Computed values

When BeZn3Se4 in I-42m is calculated with HSE06+BSE, the refractive index at 589 nm including excitonic effects is 2.804.
We ran HSE06+BSE on wurtzite GaN in P63mc (+6.75% shear strain between [11-20] and [1-100]) and found that its refractive index at 589 nm including excitonic effects is 2.471. Measurements on unstrained GaN (P63mc) find a refractive index of 2.6 (at 400 nm).
We ran HSE06+BSE on AcZn2PN4 in I-42m (+0.75% biaxial strain in the (100) plane) and found that its refractive index at 589 nm including excitonic effects is 2.562.
We ran HSE06+BSE on ordered Al0.25Sc0.25In0.5N in R-3m and found that its refractive index at 589 nm including excitonic effects is 2.828.
When scandium oxysulfide in P63/mmc is calculated with HSE06+BSE, the refractive index at 589 nm including excitonic effects is 2.508.
We ran HSE06+BSE on tetragonal rutile stannic oxide (-4.5% [110] uniaxial strain, lateral dimensions fixed) and found that its refractive index at 589 nm including excitonic effects is 2.022. As measured, unstrained SnO2 (tetragonal, P42/mnm) has a refractive index of 1.997 (293 K).
We ran HSE06+BSE on NaBaSF in P4/nmm and found that its refractive index at 589 nm including excitonic effects is 2.131.
We ran HSE06+BSE on indium disilicate in C2/m (uniaxial strain ∥ [001]: -2%) and found that its refractive index at 589 nm including excitonic effects is 1.885.
When Ca5B3O9F in Cm is calculated with HSE06+BSE, the refractive index at 589 nm including excitonic effects is 1.751.
When yttrium scandate in Imma (at 10 GPa) is calculated with HSE06+BSE, the refractive index at 589 nm including excitonic effects is 2.160.
When MgZn4O5 in I4/mmm is calculated with HSE06+BSE, the refractive index at 589 nm including excitonic effects is 2.103.
We ran HSE06+BSE on ordered Cs0.5K0.5Br0.5I0.5 in R3m (uniaxial strain ∥ [0001]: +1%) and found that its refractive index at 589 nm including excitonic effects is 1.884.